Simulation summary

At the DFT (PBEsol) level, a 2D form of Sb<sub>4</sub>S<sub>3</sub>SeTe<sub>2</sub> (uniaxial strain of +1.2% in the sheet plane, transverse to the shortest primitive vector) shows an energy relative to the unstrained cell of 0.729 meV/atom and a uniaxial stress, positive in tension of 0.713 N/m.

According to MACE-MPA-0 (machine-learned potential), HfTi<sub>3</sub>Si<sub>4</sub> in Pm, no. 6 (biaxially strained by -1% in the (001) plane) has an energy relative to the unstrained cell of 2.428 meV/atom and a mean in-plane stress, positive in tension of -2.530 GPa.

At the DFT (PBEsol) level, BaAgAs in P63/mmc (-3% biaxial strain in the (10-10) plane) shows an energy relative to the unstrained cell of 16.74 meV/atom and a mean in-plane stress, positive in tension of -3.479 GPa.

At the DFT (PBEsol) level, Ca<sub>2</sub>SnO<sub>4</sub> in Pbam, no. 55 (sheared by +1.2% between the [100] and [010] axes) shows an energy relative to the unstrained cell of 0.421 meV/atom and a shear stress of 0.855 GPa.

At the PET-OMat-S (machine-learned potential) level, CuMg in Pm-3m, no. 221 (sheared by +1.5% between the [001] and [110] axes) shows an energy relative to the unstrained cell of 0.647 meV/atom and a shear stress of 0.890 GPa.

At the DFT (PBE) level, WMoN2 in P-3m1 (+2% biaxial strain in the (0001) plane, other dimensions held) (remark: doubtful) shows an energy relative to the unstrained cell of 19.07 meV/atom.

At the DFT-LDA level, Cs2O in R-3m (-3% biaxial strain in the (0001) plane) shows an energy relative to the unstrained cell of 6.949 meV/atom and a mean in-plane stress, positive in tension of -1.335 GPa.

According to PET-OMat-S+D3(BJ) (machine-learned potential), LiLaSb<sub>2</sub>O<sub>7</sub> in I-4m2, no. 119 (biaxially strained by -4.5% in the (001) plane) has an energy relative to the unstrained cell of 25.45 meV/atom and a mean in-plane stress, positive in tension of -6.097 GPa.

According to r2SCAN meta-GGA, Ta<sub>2</sub>O<sub>5</sub> in Pmmn, no. 59 (+2.25% (001) biaxial strain, out-of-plane dimension fixed) (remark: doubtful: it includes the strain energy of another functional's geometry) has an energy relative to the unstrained cell of 17.41 meV/atom.

At the vdW-DF2 level, a sheet of SnSSe (+1.5% uniaxial strain in its plane, at right angles to a shortest lattice vector, other dimensions held) shows an energy relative to the unstrained cell of 1.629 meV/atom and a uniaxial stress, positive in tension of 0.740 N/m.

At the SevenNet-l3i5 (machine-learned potential) level, AuCdSn2 in P-6m2 (+2.4% uniaxial strain along [11-20], other dimensions held) shows an energy relative to the unstrained cell of 2.618 meV/atom and a uniaxial stress, positive in tension of 1.286 GPa.

According to PET-OMat-S (machine-learned potential), Ba2LaTaO6 in R-3 (+2% biaxial strain in the (0001) plane) has an energy relative to the unstrained cell of 8.671 meV/atom and a mean in-plane stress, positive in tension of 4.155 GPa.